At the r2SCAN meta-GGA level, AgCd₂AlSe₄ (space group Pmn2₁) (temperature: 300, carriers: holes, doping: 19) shows a thermoelectric power factor (PF) anisotropy ratio, best/worst axis, with hole doping optimized for the best axis (AMSET, T = 300 K) of 1.4, a p-type zT_max at 300 K for an assumed κ_lat of 0.20, a deformation potential constant for holes of 1.6 eV, an ε∞ used in AMSET of 6.2 and an AMSET input static dielectric constant ε0 of 9.2.